Computed values

r²SCAN predicts that an In atom (bonded to 5 O at 2.05 to 2.27 Å) in low-density a-InGaZnO4 model with ρ = 4.75 g·cm⁻³ (defect-free, quenched sample 1) (remark: such values missed their lab check, which had only other elements; a learned potential made the glass) has an indium-115 quadrupolar coupling C_Q of 207 MHz and a quadrupole asymmetry parameter η of 0.73.